WSi, (101) film, about 11 Å thick, with Ge for the outermost Si by r²SCAN -> workfunction 4.62 eV
stannic selenide (SnSe2) in R-3m, isolated sheet, 3-layer by r²SCAN -> conduction band minimum below the vacuum level 5.45 eV [measured: SnSe2 (P-3m1): electron affinity = 5.18 eV (n-type)]